First-principles data

Ta2TiSi2C5 (P3m1, No. 156) (P3m1-ordered, unlike-pair fraction 20%) was studied in PBEsol, where its density of states N(E) averaged over approximately EF ± 0.4 eV equals 0.347 states/eV per atom.
ZrNbO4 (R-3m, No. 166) (+2% axial strain along [0001] at fixed cross-section) was studied in r2SCAN, where its density of states N(E) averaged over approximately EF ± 0.2 eV equals 1.080 states/eV per atom, its strain-induced change in total energy equals 3.780 meV per atom and its uniaxial stress (+ tensile, − compressive) equals 6.114 GPa.
Within r2SCAN, Rb2LiAlH6 (Fm-3m, No. 225) is found to have a polycrystalline shear wave velocity of 2.703 km/s and a Debye temperature ΘD from the average sound velocity of 377.9 K.
Within MACE-MPA-0 (machine-learned potential), Nb2TaVGe2 (Immm, No. 71) is found to have an arithmetic mean of the Voigt and Reuss shear moduli of 63.89 GPa, an E_Hill of 170.9 GPa, a Poisson's ratio from the Hill-averaged bulk and shear moduli of 0.338, a longitudinal sound speed in the polycrystalline material of 5.229 km/s, a polycrystalline shear wave velocity of 2.590 km/s and a Debye temperature ΘD from the average sound velocity of 341.0 K.
KSrAs (P4/nmm) was studied in TASK, where its calculated energy band gap equals 2.91 eV.
Within rSCAN, NaLiZnS2 (P3m1, No. 156) (biaxially strained by +1.5% in the (0001) plane, cell otherwise fixed) is found to have a hole conductivity effective mass (directional harmonic mean) of 0.792 mₑ, a strain-induced change in total energy of 3.028 meV per atom and a mean biaxial stress (tension positive) of 1.845 GPa.
Within PBEsol, Be4FePb (F-43m) is found to have a compression modulus of 131 GPa.
Within r2SCAN, WNi3 (P63/mmc, No. 194) ((11-20) biaxial strain, ε = +2.4%) is found to have a cell volume per atom of 12.0 Å³/atom.
Within rVV10, HgInTeI (P3m1, No. 156) (biaxially strained by +1.6% in the (0001) plane, cell otherwise fixed) is found to have a calculated direct band gap of 0.516 eV.
Within PBEsol+DMFT, Fe6InSb (P4/mmm, No. 123) ((001) biaxial strain, ε = +1.2%) is found to have a calculated energy band gap of 0.00 eV.
MoRuCoAl9 (R3, No. 146) was studied in LDA (remark: doubtful: it includes the strain energy of another functional's geometry), where its ΔHf equals -0.29 eV atom⁻¹.
Within r2SCAN+D3(BJ), 1T-ZrTe2 (P-3m1) (-0.8% uniaxial strain along [1-100]) is found to have a density of states N(E) averaged over approximately EF ± 0.2 eV of 0.234 states/eV per atom, a mean Fermi velocity ⟨vF⟩ of 4.069 10⁵ m/s, a strain-induced change in total energy of 0.439 meV per atom and a uniaxial stress (+ tensile, − compressive) of -0.587 GPa.
VMnIrCo (Pmmm, No. 47) was studied in PBEsol, where its density of states N(E) averaged over approximately EF ± 0.2 eV equals 0.913 states/eV per atom, its mean Fermi velocity ⟨vF⟩ equals 3.661 10⁵ m/s, its spin polarization near the Fermi level equals -14.15 %, its maximum local spin moment equals 1.771 Bohr magnetons, its local orbital moment on the most magnetic species equals 0.021 Bohr magnetons and its arithmetic mean of the Voigt and Reuss shear moduli equals 148.8 GPa.
Within PBEsol, SrOs2O6 (P63/mcm, No. 193) (remark: doubtful: the gap is so narrow that the bands may be crossed or inverted) is found to have a calculated direct band gap of 0.048 eV.
Within LDA, CsRbNaYCl6 (F-43m) (-0.8% biaxial strain in the (001) plane) is found to have a cell volume per atom of 26.9 Å³/atom.
Within AM05, In2AlAs2Sb (P-3m1) (-1.5% biaxial strain in the (0001) plane) is found to have a density of states N(E) averaged over approximately EF ± 0.2 eV of 0.460 states/eV per atom.
Within PBEsol, Ir3Co (I4/mmm, No. 139) ([001] axis strained uniaxially by +1%) is found to have an average transverse strain of -0.299 %.
Within r2SCAN+rVV10, Ni6Ag2SnPb11 (Pm, No. 6) is found to have a cell volume per atom of 21.9 Å³/atom.
Within PBEsol+SOC, TiPd2 (I4/mmm) is found to have a density of states N(E) averaged over approximately EF ± 0.2 eV of 0.719 states/eV per atom and a mean Fermi velocity ⟨vF⟩ of 3.174 10⁵ m/s.
Within PET-OMat-S (machine-learned potential), Ti2Fe2Ir4CoNi3Ga4 (Fmm2, No. 42) is found to have an arithmetic mean of the Voigt and Reuss shear moduli of 74.93 GPa, an E_Hill of 196.9 GPa, a Poisson's ratio from the Hill-averaged bulk and shear moduli of 0.314, a longitudinal sound speed in the polycrystalline material of 4.870 km/s, a polycrystalline shear wave velocity of 2.537 km/s and a Debye temperature ΘD from the average sound velocity of 356.9 K.
Within WC, PbSi4C4Sn (Cm, No. 8) (remark: doubtful: it includes the strain energy of another functional's geometry) is found to have a ΔHf of 0.46 eV atom⁻¹.
Within r2SCAN+rVV10, NaSeO4 (P-1, No. 2) (remark: doubtful: it includes the strain energy of another functional's geometry) is found to have a ΔHf of -1.04 eV atom⁻¹.
C2H16Ga9N (P21, No. 4) was studied in DD-PBE0, where its calculated energy band gap equals 2.85 eV.
Within SOGGA, CrAl2 (Pnma, No. 62) (spin-unpolarized) is found to have a cell volume per atom of 13.5 Å³/atom.
Within r2SCAN, InB2 (P6/mmm, No. 191) is found to have a calculated energy band gap of 0.00 eV.
Mo2WGe2 (P4/mbm, No. 127) was studied in PET-OMat-S (machine-learned potential) (remark: without LO-TO splitting), where its highest Γ-point phonon frequency equals 292 cm⁻¹.
CoNi2Hg (P4/mmm, No. 123) was studied in PBEsol, where its calculated density equals 12.24 g/cm³, its mean NN distance equals 2.496 Å, its a equals 2.748 Å, its unit-cell parameter c equals 6.768 Å and its mean distance between the mercury site and the 12 closest atoms equals 2.754 Å.
Within PBEsol, DyHO2 (P21/m, No. 11) (same cell size and shape as SmHO2) is found to have a magnetic moment per atom of 1.25 μB per atom.
Co4N (Pm-3m) was studied in PBEsol+SOC, where its calculated energy band gap equals 0.00 eV.
Cr6FeCo5 (Immm) was studied in MEAM (force field), where its cell volume per atom equals 11.2 Å³/atom.
Within AFQMC, COTe (R3m, No. 160) is found to have an E_coh of 4.321 eV atom⁻¹.
Within TPSS, CO2 (P42/mnm, No. 136) is found to have a relative energy vs. the Cc polymorph of 936.6 meV per atom.